Task: estimate the rev-vdW-DF2 result for Ge₄Se₃S [P1̄].
Answer: me* 0.24 mₑ